{"formula": "Mn6Ga2CN", "sg": "Fm-3m, No. 225", "xc": "r2SCAN meta-GGA", "colour CIELAB (L*)": 77, "colour CIELAB (a*)": -3, "colour CIELAB (b*)": 3, "colour CIELAB (C*)": 4}
{"formula": "Sc2InS", "sg": "R-3m, No. 166", "xc": "r2SCAN meta-GGA", "mean Bader basin volume (Sc) [Å³]": 12.2, "mean Bader basin volume (In) [Å³]": 35.0, "mean Bader basin volume (S) [Å³]": 24.1}
{"formula": "HfNiPd", "sg": "I4mm, No. 107", "xc": "r2SCAN meta-GGA", "field gradient Vzz (Hf) [×10²¹ V/m²]": 3.60, "field gradient's asymmetry (Hf)": 0.00, "quadrupole coupling size (Hf) [MHz]": 293, "highest NQR line (Hf) [MHz]": 62.8, "field gradient Vzz (Ni) [×10²¹ V/m²]": -5.74, "field gradient's asymmetry (Ni)": 0.00}
{"formula": "NdMg2Ag", "sg": "Fm-3m, No. 225", "xc": "r2SCAN meta-GGA", "states at the Fermi level per eV per atom of its element (Nd 5d)": 0.98, "states at the Fermi level per eV per atom of its element (Ag 4d)": 0.060}
{"formula": "YFe2C2", "sg": "Fddd, No. 70", "xc": "r2SCAN meta-GGA", "reflectance (450 nm) [%]": 43, "reflectance (550 nm) [%]": 54, "reflectance (633 nm) [%]": 52, "reflectance (650 nm) [%]": 51}
{"formula": "YZr5", "sg": "Amm2, No. 38", "xc": "r2SCAN meta-GGA", "states at the Fermi level per eV per atom of its element (Y 4d)": 0.43, "states at the Fermi level per eV per atom of its element (Zr 4d)": 0.60}
{"formula": "ScHfZn4", "sg": "Pmmm, No. 47", "xc": "r2SCAN meta-GGA", "mean Bader basin volume (Sc) [Å³]": 11.8, "mean Bader basin volume (Hf) [Å³]": 15.9, "mean Bader basin volume (Zn) [Å³]": 18.2}
{"formula": "Mg3CdS4", "sg": "P-43m, No. 215", "xc": "GW (G₀W₀@r²SCAN)", "computed least direct gap [eV]": 4.55, "quasiparticle weight at valence top": 0.78, "quasiparticle weight at conduction bottom": 0.82, "computed band gap with spin-orbit coupling [eV]": 4.53, "computed least direct gap with spin-orbit coupling [eV]": 4.53}
{"formula": "PtGaSn", "sg": "F-43m, No. 216", "xc": "r2SCAN meta-GGA", "mean Bader basin volume (Pt) [Å³]": 24.4, "mean Bader basin volume (Ga) [Å³]": 15.7, "mean Bader basin volume (Sn) [Å³]": 19.9}
{"formula": "Sr2AgGa", "sg": "Amm2, No. 38", "xc": "r2SCAN meta-GGA", "shear modulus [GPa]": 11.8, "Young's modulus [GPa]": 31.4, "Poisson ratio": 0.33, "density [g/cm³]": 4.65, "hydrostatic bulk modulus [GPa]": 29.6, "universal anisotropy index": 0.96}
{"formula": "Sr3Sc4O9", "sg": "R3, No. 146", "xc": "r2SCAN meta-GGA", "gap slope with pressure [meV/GPa]": 22.9, "computed gap slope with log volume [eV]": -3.04, "computed least direct gap slope with log volume [eV]": -2.45, "hydrostatic bulk modulus [GPa]": 133}
{"formula": "Ba2PN3", "sg": "Cmce, No. 64", "xc": "r2SCAN meta-GGA", "energy above hull [meV/atom]": 41, "cohesive energy [eV/atom]": 4.71, "density [g/cm³]": 5.75}
{"formula": "InS", "sg": "R-3m", "xc": "r²SCAN+rVV10", "shear modulus [GPa]": 17.1, "Young's modulus [GPa]": 43.4, "Poisson ratio": 0.27, "density [g/cm³]": 4.61, "hydrostatic bulk modulus [GPa]": 28.8, "universal anisotropy index": 1.2, "experiment": "InS (orthorhombic, Pnnm): density 5.2 g/cm³ (298 K)"}
{"formula": "MgIn9Ga2", "sg": "P4/mmm, No. 123", "xc": "r2SCAN meta-GGA", "mean Bader basin volume (Mg) [Å³]": 8.6, "mean Bader basin volume (In) [Å³]": 26.5, "mean Bader basin volume (Ga) [Å³]": 22.5}
{"formula": "Sr2SnO4", "sg": "Pbam", "xc": "r2SCAN meta-GGA", "elastic constant (C44) [GPa]": 66.8, "elastic constant (C55) [GPa]": 43.1, "elastic constant (C66) [GPa]": 63.6}
{"formula": "Ta2Ru3Rh3", "sg": "Pmmm, No. 47", "xc": "r2SCAN meta-GGA", "volume [Å³ per atom]": 14}
{"formula": "EuIrSi3", "sg": "I4mm, No. 107", "xc": "r2SCAN meta-GGA", "volume [Å³ per atom]": 18}
{"formula": "Y2Pt3AuSi4", "sg": "P-4m2, No. 115", "xc": "r2SCAN meta-GGA", "states at the Fermi level [per eV per atom]": 0.35}
{"formula": "SrNiRhGe2", "sg": "P4/nmm, No. 129", "xc": "r2SCAN meta-GGA", "field gradient Vzz (Sr) [×10²¹ V/m²]": -0.84, "field gradient's asymmetry (Sr)": 0.00, "quadrupole coupling size (Sr) [MHz]": 6.19, "highest NQR line (Sr) [MHz]": 1.03, "field gradient Vzz (Rh) [×10²¹ V/m²]": 2.96, "field gradient's asymmetry (Rh)": 0.00}
{"formula": "ZrNb3Co8", "sg": "P3m1", "xc": "r2SCAN meta-GGA", "electrons per atom (filled shells, Zr 4d)": 3.2, "band centre from the Fermi level (filled shells, Zr 4d) [eV]": -2.68, "electrons per atom (filled shells, Nb 4d)": 4.4, "band centre from the Fermi level (filled shells, Nb 4d) [eV]": -2.33, "electrons per atom (filled shells, Co 3d)": 7.7, "band centre from the Fermi level (filled shells, Co 3d) [eV]": -2.69}
{"formula": "CaCuGe2O6", "sg": "C2/c, No. 15", "xc": "HSE06 hybrid DFT", "computed band gap [eV]": 3.6}
{"formula": "C18H48GeSi4", "sg": "R3, No. 146", "xc": "r²SCAN+rVV10", "mean Bader charge (Ge) [e]": -0.67, "mean Bader charge (Si) [e]": 2.32, "mean Bader charge (C) [e]": -0.50, "mean Bader charge (H) [e]": 0.01}
{"formula": "Ni5VO4(BO3)2", "sg": "Pmc21, No. 26", "xc": "r²SCAN+U", "volume [Å³ per atom]": 9}
{"formula": "W3Ru3Ir2", "sg": "Pmmm, No. 47", "xc": "r2SCAN meta-GGA", "plasma frequency [eV]": 5.71, "rms Fermi velocity [×10⁵ m/s]": 5.28, "resistivity times mean free path [×10⁻¹⁶ Ω m²]": 8.79, "lowest plasma frequency [eV]": 4.93, "highest plasma frequency [eV]": 6.18, "resistivity times mean free path along best axis [×10⁻¹⁶ Ω m²]": 7.43}
{"formula": "Cs2NiTe2", "sg": "Immm, No. 71", "xc": "r²SCAN+rVV10", "nearest neighbours (Ni–Te) [Å]": 2.55, "nearest neighbours (Cs–Te) [Å]": 3.80}
{"formula": "LaYbAl3O7", "sg": "P21, No. 4", "xc": "r2SCAN meta-GGA", "nearest neighbours (Al–O) [Å]": 1.74, "nearest neighbours (Yb–O) [Å]": 2.40, "nearest neighbours (La–O) [Å]": 2.47}
{"formula": "CaAgF5", "sg": "P-1, No. 2", "xc": "r2SCAN meta-GGA", "largest spin moment within a sphere [μB]": 0.97}
{"formula": "La2Ni9Ga", "sg": "Cmmm", "xc": "r2SCAN meta-GGA", "magnetisation [T]": 0.12, "spin polarisation at Fermi level [%]": -43}
{"formula": "Sr2GaGe", "sg": "P21/m, No. 11", "xc": "r2SCAN meta-GGA", "electrons per atom (filled shells, Ge 4p)": 3.6, "band centre from the Fermi level (filled shells, Ge 4p) [eV]": -1.70}
{"formula": "CrReO4", "sg": "C2/m, No. 12", "xc": "r²SCAN+U", "wavelength (dip in reflectance) [nm]": 420, "reflectance (dip in reflectance) [%]": 26}
{"formula": "Gd3OsAl3Ge2", "sg": "P-62m", "xc": "r2SCAN meta-GGA", "mean Bader charge (Gd) [e]": 1.46, "mean Bader charge (Os) [e]": -4.24, "mean Bader charge (Al) [e]": 1.32, "mean Bader charge (Ge) [e]": -2.05}
{"formula": "Li8ThSe6", "sg": "R-3, No. 148", "xc": "r2SCAN meta-GGA", "elastic constant (C15) [GPa]": -2.4}